Computed values

rev-vdW-DF2 run on α-cristobalite SiO2(101) with 4.9 single silanols per nm², band of the Hf-O stretch of O bonded to C and Hf (mixed with the Hf-C stretch of CH3 bonded to Hf; one mode per cell) at the reacting site after the step O-H* + Hf(MeCp)2Me(OMe) → O-Hf(MeCp)Me(OMe)* + MeCpH, 1.6 nm² cell (remark: not checked against measurements; the product may have lower forms) finished: infrared intensity (per cell, field normal to the surface) = 3.7 km/mol
rev-vdW-DF2 run on H–Si(100)(2×1) with one Si–H bond per dimer atom, band of the C-H stretch of CH2 bonded to C and N (the 3rd highest in wavenumber of 4 such; one mode per cell) at the reacting site after the step Si-H* + Hf(NEt2)4 → Si-Hf(NEt2)3* + HNEt2, cell covering 1.2 square nanometres (remark: not checked against measurements; the product may have lower forms) finished: infrared intensity (per cell, field normal to the surface) = 1.8 km/mol
r2SCAN+rVV10 run on clean amorphous InGaZnO4 surface, band of the antisymmetric C-H stretch of CH3 bonded to two Zn (the higher in wavenumber of 2 such; one mode per cell) at the reacting site after the step AlMe2* → AlMe* + Me* (earlier: AlMe3 monomer dissociates at its bond to Me), cell covering 1.2 square nanometres (remark: not checked against measurements; one small patch, and a learned potential made the glass; the product may have lower forms) finished: infrared intensity (per cell, field normal to the surface) = 0.5 km/mol
DFT-PBEsol run on β-phase Si3N4 (0001) surface with areal densities of 6.0 NH2/nm² and 6.0 NH/nm², band of the symmetric N-H stretch of NH2 bonded to Si (one mode per cell) at the reacting site after the step N-H* + HfI4 → N-HfI3* + HI, cell covering 1.5 square nanometres (remark: not checked against measurements; the product may have lower forms) finished: infrared intensity (per cell, field normal to the surface) = 1.9 km/mol
r2SCAN+rVV10 run on pristine Ru(0001), band of the C-H stretch of CH bonded to two C and Ru (the lower in wavenumber of 2 such; one mode per cell) at the reacting site after the step Cu(acac)2 → Cu(acac)* + acac*, cell covering 1.0 square nanometres (remark: not checked against measurements; the product may have lower forms) finished: infrared intensity (per cell, field normal to the surface) = 0.1 km/mol